Crystal & Space group & Case & Theory & Calculated band gap [eV] \\
\hline
monoclinic Zn$_4$S$_3$Te & Cm & - & LDA & 0.70 \\
tetragonal SnGeSi$_6$ & P$\bar{4}$2m & under an applied pressure of 1.5 GPa & GW (G0W0 from PBE) & 0.52 \\